First-principles data

We ran rev-vdW-DF2 on an ordered monolayer of the phosphonic acid C4H11O3P (R-PO(OH)2 → RPO3* + H2, R = butyl) on bare Cu(100) (5.26 molecules per nm², 2 per cell) (remark: not checked against measurements) and found that its energy of reaction per attached molecule starting from the unfunctionalised substrate and the gas (negative if downhill) is -0.57 eV, its SAM formation energy per area vs the unfunctionalized surface and gas-phase precursor (favorable when negative) is -3.0 eV/nm² and its work function of the bare surface is 4.81 eV.